Calculated properties

Cu2SiS3 [Cmc21], (010) surface by r²SCAN+rVV10 -> surface formation energy 0.6 J/m2
monoclinic Nb₆C₅ [C2/m], Bi at infinite dilution by PBEsol -> Nb-site substitutional solution enthalpy of Bi 5.53 eV, E_sol(Bi_Nb) at the solubility limit 5.53 eV, Bi_Nb defect relaxation volume ΔV_rel 8.9 Å³
tetragonal Co₂Be [I4/mmm] by r2SCAN -> density 7.48 g/cc, E_compound − E_competing phases 12 meV per atom, crystal binding energy relative to isolated atoms 4.52 eV/atom, D(EF) 0.49 per eV per atom
Cu2Al2Se3S [C2], gap: own, wavelength: 589, thickness: 500 by r²SCAN with independent particles and B3LYP's gap -> variation of the optical absorption onset with polarisation 0.21 eV, abs. coeff. (589 nm) 0.00 per μm, maximum theoretical power conversion efficiency (PCE) of a solar absorber layer 500 nm thick 7.7 %, high-frequency dielectric constant ε∞ in the independent-particle approximation 5.74
Ba4Mg [I4/mmm], (001) surface by RPBE (remark: on the second side of (001), next to Ba) -> dissociative adsorption barrier of gas-phase NH₃ (RPBE) 0.72 eV, ΔE‡(NH₃* dissociation, RPBE) 1.14 eV, transition-state energy ETS for dissociative adsorption of NH₃ with the RPBE functional 0.721 eV, RPBE dissociative adsorption energy of NH₃ (adjacent fragments) -1.54 eV
orthorhombic strontium molybdate(IV) [Pnma] by r2SCAN -> maximum local magnetic moment 0.80 μ_B, spontaneous magnetization 0.00 T, magnitude of the spin polarization at the Fermi level 0.00 %, energy advantage of parallel spin alignment over the best alternative arrangement -110 meV per magnetic atom
CaY2Ge4O12 [Cmme] by HSE06 -> calculated lowest direct bandgap 5.27 eV, calculated electronic band gap Eg with SOC included 5.27 eV, density 4.57 g/cc, E_compound − E_competing phases 0 meV per atom
monoclinic Mg₂CoTa₂O₈ [C2/c] by r²SCAN+U -> density 6.87 g/cc, E_compound − E_competing phases 17 meV per atom
orthorhombic LaIr₅Si₂ [Immm], (110) slab by r2SCAN -> vacuum work function 4.0 eV
SrLaInO4 [Pmc21] by HSE06 -> calculated lowest direct bandgap 4.07 eV, calculated electronic band gap Eg with SOC included 3.96 eV
orthorhombic Fe₃Co₃Ge₂ [Pmmm] by r2SCAN -> shear modulus G 96 GPa, E 248 GPa
RhSi15C16 [Cm] by r2SCAN -> average volume per atom 11 Å³ per atom
Ag3TeS [P-3] by r²SCAN+rVV10 -> magnetic moment 0.0 μB/atom
monoclinic lanthanum orthophosphate [P2₁/c] by r2SCAN -> calculated VBM–CBM gap 5.4 eV [experiment: band gap 8.7 eV]
Cr3Si-type Nb₃Pt, (100) slab by r2SCAN -> vacuum work function 4.1 eV
shortite Na₂Ca₂(CO₃)₃ by r2SCAN -> high-frequency dielectric constant ε∞ (r2SCAN) 2.46
orthorhombic Ca₅Sn₂As₆ [Pbam] by r2SCAN -> density 4.39 g/cc, E_compound − E_competing phases -13 meV per atom, crystal binding energy relative to isolated atoms 3.66 eV/atom
tetragonal HgGaAlS₄ [I4̄], (102) slab by r2SCAN -> surface formation energy 0.6 J/m2
rhombohedral Hf₂Al₄C₅ [R3̄m] by r2SCAN -> formation energy E_f of the most favorable swap defect between two different elements 2.82 eV
K2NiF4-type Ba₂ZrO₄, Bᵢ defect by r2SCAN -> total magnetic moment of the cell with one extra B atom relative to the pristine cell 1 μ_B
Pb5Bi2Te8 [P-3m1] by r²SCAN+rVV10 -> calculated VBM–CBM gap 0.8 eV
orthorhombic Ba₂Ca₂Bi₃ [Fdd2] by r²SCAN+rVV10 -> heat of formation -1.1 eV/atom
Hf15CdSi16 [Cm] by r2SCAN -> density 9.86 g/cc, E_compound − E_competing phases 68 meV per atom, crystal binding energy relative to isolated atoms 6.09 eV/atom, D(EF) 0.28 per eV per atom
huttonite (thorium orthosilicate) by HSE06 -> calculated VBM–CBM gap 6.9 eV